crystal & space group & system & theory & CTE anisotropy Δα (max − min over a, b and c) between 300 K and 1600 K, from MD using a universal MLIP [×10⁻⁶ K⁻¹] \\
\hline
Pt$_4$La$_2$B & P2$_1$/m, #11 & temperature: 1600 & PET-MAD & 8.5 \\